DFT results

PBEsol run on TiZrSiGe(010) slab in Pm, No. 6, slab thickness = 16.6 Å finished: specific surface energy = 1.86 J m-2
r2SCAN+SOC run on AlWTi2(110) slab in Fm-3m, No. 225, slab thickness = 11.1 Å (remark: doubtful: it includes the strain energy of another functional's geometry) finished: specific surface energy = 2.38 J m-2
r2SCAN+rVV10 run on AlCrF6(11-20) slab in R-3, No. 148, slab thickness = 12.4 Å (remark: doubtful: it includes the strain energy of another functional's geometry) finished: specific surface energy = 1.18 J m-2
MACE-MPA-0 (machine-learned potential) run on PuSrO4(11-20) slab in R-3m, No. 166, slab thickness = 3.9 Å finished: specific surface energy = 0.47 J m-2